First-principles data

At the DFT-r2SCAN level, B12Li5Si2 in C2 shows a modulus of rigidity (G) of 70 GPa and a Young's modulus E of 172 GPa.